DFT results

Crystal; Symmetry; Case; Functional; Remark; Result
ordered MgAs₀.₇₅P₁.₂₅; P1, #1; -; r2SCAN meta-GGA; -; "direction-averaged hole mass m_h (harmonic mean) 0.892 mₑ; shear modulus (VRH average) 22.90 GPa; E_VRH 60.30 GPa; MgP₂–MgAs₂ mixing energy (Pna21 endmembers as reference) 19.38 meV/atom; Poisson's ratio (Voigt–Reuss–Hill average) 0.317; polycrystalline longitudinal elastic wave velocity v_l 5.619 km/s"
HfSeHBr; R3m; sheet, 2 layers; rev-vdW-DF2; -; direction-averaged hole mass m_h (harmonic mean) 0.548 mₑ
AcFBrI; R3m, #160; -; HSE06+D3(BJ); doubtful; direction-averaged hole mass m_h (harmonic mean) 0.939 mₑ
HgZn₂Te₃; I4̄m2, #119; -; r2SCAN meta-GGA; -; direction-averaged hole mass m_h (harmonic mean) 0.154 mₑ
3R-Lu₂CCl₂; -; -; DFT-LDA; -; direction-averaged hole mass m_h (harmonic mean) 0.899 mₑ
YTaN2O; Pmc21; -; LAK; -; direction-averaged hole mass m_h (harmonic mean) 0.952 mₑ
Cs₄H₃Br; Pmmm, #47; -; r2SCAN meta-GGA; doubtful; direction-averaged hole mass m_h (harmonic mean) 0.987 mₑ
HfO₂; Pbcn, #60; -; HSE06 hybrid DFT; doubtful; direction-averaged hole mass m_h (harmonic mean) 3.274 mₑ
BaPdSeS; P2₁/m, #11; -; r2SCAN meta-GGA; doubtful; direction-averaged hole mass m_h (harmonic mean) 1.552 mₑ
ordered Sr₂Mg₀.₅Zn₀.₅Sb₁.₅As₀.₅; Cm, #8; -; DFT (PBEsol); -; "direction-averaged hole mass m_h (harmonic mean) 0.281 mₑ; Sr₄MgZnSb₄–Sr₄MgZnAs₄ mixing energy (Cm endmembers as reference) -2.510 meV/atom"
Ba₃SrTaNbO₉; P3m1, #156; -; OFR2; -; direction-averaged hole mass m_h (harmonic mean) 1.831 mₑ
AgZnCdAlS₄; I4̄, #82; -; HSE06 hybrid DFT; -; "direction-averaged hole mass m_h (harmonic mean) 0.706 mₑ; AgZn₂AlS₄–AgCd₂AlS₄ mixing energy (I4̄2m endmembers as reference) -1.803 meV/atom"
Mg4Cd3Hg3S2Se8; Pm; -; WC; -; "direction-averaged hole mass m_h (harmonic mean) 0.161 mₑ; Mg₂Cd₃SSe₄–Mg₂Hg₃SSe₄ mixing energy (R3m endmembers as reference) 1.746 meV/atom"
ZrSnSSe3; Pm; sheet, 2 layers; r2SCAN+D3(BJ); -; direction-averaged hole mass m_h (harmonic mean) 0.306 mₑ
LuGaO₃; R3̄c, #167; -; DFT-LDA; -; direction-averaged hole mass m_h (harmonic mean) 1.408 mₑ
ordered Li₂Ta₀.₅Nb₀.₅VS₄; Imm2, #44; -; r2SCAN meta-GGA; doubtful: the gap is so narrow that the bands may be inverted; direction-averaged hole mass m_h (harmonic mean) 0.802 mₑ
Cr₂MnZnF₈; C2/m, #12; -; DFT (PBEsol); "not the ground state; doubtful"; direction-averaged hole mass m_h (harmonic mean) 4.837 mₑ
CdAl4Sb4S; R3m; -; DFT (PBEsol); doubtful: it relaxed to a cell whose proportions differ from the given one's by over 8%; direction-averaged hole mass m_h (harmonic mean) 0.190 mₑ
Cd2V2O7; C2/m; -; DFT (PBEsol); -; "direction-averaged hole mass m_h (harmonic mean) 2.003 mₑ; shear modulus (VRH average) 27.91 GPa; E_VRH 76.15 GPa; Poisson's ratio (Voigt–Reuss–Hill average) 0.364; polycrystalline longitudinal elastic wave velocity v_l 5.245 km/s; transverse elastic wave velocity in the polycrystal 2.424 km/s"
ordered Hg₀.₄Zn₀.₆Te; Cm, #8; -; DFT-LDA; doubtful: the gap is so narrow that the bands may be inverted; direction-averaged hole mass m_h (harmonic mean) 0.057 mₑ
ordered AgAl₀.₇₅In₀.₂₅Se₂; C2, #5; -; DFT (PBEsol); -; "direction-averaged hole mass m_h (harmonic mean) 0.272 mₑ; AgInSe₂–AgAlSe₂ mixing energy (I4̄2d endmembers as reference) 3.882 meV/atom"
CuAsSe₂; Pnma, #62; -; DFT-LDA; doubtful: the gap is so narrow that the bands may be inverted; direction-averaged hole mass m_h (harmonic mean) 0.270 mₑ
ordered Al₀.₇₅In₀.₂₅Br₃; C2, #5; -; rev-vdW-DF2; -; "direction-averaged hole mass m_h (harmonic mean) 1.356 mₑ; InBr₃–AlBr₃ mixing energy (C2/m endmembers as reference) 5.226 meV/atom"
K₂RbTlCd₂Si₂S₈; P222, #16; -; mBJ; -; direction-averaged hole mass m_h (harmonic mean) 2.173 mₑ